Simulation summary

When TaHf₇N₄ [No. 156] is calculated with MACE-MPA-0 (machine-learned potential), the second-order elastic constant C44 is 75.29 GPa, the Poisson's ratio from the Hill-averaged bulk and shear moduli is 0.293, the polycrystalline longitudinal sound velocity is 4.969 km s⁻¹, the transverse sound velocity vt of the polycrystalline aggregate is 2.690 km s⁻¹ and the θD from the mean sound velocity is 360.3 K.
We ran PBEsol+U on VGaF₃ [No. 221] (+2% biaxial strain in (001), no Poisson relaxation) and found that its magnetization M is 0.0 μB per atom.
When V₃GaC [No. 221] is calculated with HSE06 hybrid DFT (remark: doubtful), the bulk elastic modulus is 173 GPa.
We ran vdW-DF2 on Ag₇Ge [No. 225] ((001) biaxial strain, ε = +1%) and found that its N(E) within ~0.2 eV of EF is 0.284 states/eV per atom.